monoclinic VTl₂O₃ (space group #6) by r2SCAN+U -> ΔEf -1.67 eV per atom
cubic GaLu₃N (space group #221) by r2SCAN meta-GGA -> ΔEf -1.11 eV per atom
orthorhombic SrPoO₃ (space group #74) by vdW-DF-cx -> ΔEf -1.92 eV per atom
hexagonal AuPtTh (space group #187) by r2SCAN+rVV10 -> ΔEf -0.90 eV per atom
triclinic InZn₃CuS₅ (space group #1) by r2SCAN meta-GGA -> ΔEf -0.83 eV per atom
rhombohedral TaInCl₃ (space group #146) by r2SCAN meta-GGA -> ΔEf -1.21 eV per atom
K10Cd4Si4S17 (space group R3c) by r2SCAN+rVV10 -> ΔEf -1.17 eV per atom
L12 Rh₃V by r2SCAN meta-GGA -> ΔEf -0.41 eV per atom